Calculated properties

NaSrAs (space group P-62m); the study of doping limits (r2SCAN, against HSE06's band edges); n-type doping limit below the CBM: -0.45 eV; EF − EV at the p-type doping limit: -0.39 eV
Sr4Zr3O10 (space group Pbca); the study of doping limits (r2SCAN, against HSE06's band edges); n-type doping limit below the CBM: -0.15 eV
ZnBeSi2N4 (space group I-4); the study of doping limits (r2SCAN, against HSE06's band edges); n-type doping limit below the CBM: 0.57 eV; EF − EV at the p-type doping limit: 2.01 eV
Ag2HfF6 (space group P-62m); the study of doping limits (r2SCAN, against HSE06's band edges); n-type doping limit below the CBM: 2.10 eV
Zn3BeTe4 (space group P-43m); the study of doping limits (r2SCAN, against HSE06's band edges); n-type doping limit below the CBM: 0.98 eV; EF − EV at the p-type doping limit: -0.64 eV; larger of the n-type and p-type doping limits: 0.98 eV
In2S3 (space group P61); the study of doping limits (r2SCAN, against HSE06's band edges); n-type doping limit below the CBM: -0.08 eV; EF − EV at the p-type doping limit: 0.95 eV; lesser of the p-type doping limit above EV and the n-type doping limit below EC: -0.08 eV
Lu3TaO7 (space group C2221); the study of doping limits (r2SCAN, against HSE06's band edges); n-type doping limit below the CBM: 1.17 eV
PtIn6Ge2O9 (space group Fm-3m); the study of doping limits (r2SCAN, against HSE06's band edges); n-type doping limit below the CBM: -0.31 eV; EF − EV at the p-type doping limit: 1.02 eV; lesser of the p-type doping limit above EV and the n-type doping limit below EC: -0.31 eV
MoO3 (space group Pbcn); the study of doping limits (r2SCAN, against HSE06's band edges); n-type doping limit below the CBM: -0.30 eV
alpha-SnSe (space group Pnma); the study of doping limits (r2SCAN+rVV10, against HSE06's band edges); n-type doping limit below the CBM: -0.04 eV; EF − EV at the p-type doping limit: -0.40 eV; lesser of the p-type doping limit above EV and the n-type doping limit below EC: -0.40 eV
SiSe2 (space group P21/c); the study of doping limits (r2SCAN+rVV10, against HSE06's band edges); n-type doping limit below the CBM: -0.239 eV
AlSiP3 (space group Pnma); the study of doping limits (r2SCAN, against HSE06's band edges); n-type doping limit below the CBM: -0.332 eV; EF − EV at the p-type doping limit: -0.13 eV
Ba2Ca2As2O (space group I4/mmm); the study of doping limits (r2SCAN+rVV10, against HSE06's band edges); n-type doping limit below the CBM: -1.40 eV; EF − EV at the p-type doping limit: -0.58 eV; lesser of the p-type doping limit above EV and the n-type doping limit below EC: -1.40 eV
CsNdZnTe3 (space group Cmcm); the study of doping limits (r2SCAN, against HSE06's band edges); n-type doping limit below the CBM: 0.31 eV; EF − EV at the p-type doping limit: -0.37 eV
NaInSi2O6 clinopyroxene; the study of doping limits (r2SCAN, against HSE06's band edges); n-type doping limit below the CBM: 0.68 eV
CuGaSeS (space group I212121); the study of doping limits (r2SCAN, against HSE06's band edges); n-type doping limit below the CBM: 0.59 eV; EF − EV at the p-type doping limit: -0.26 eV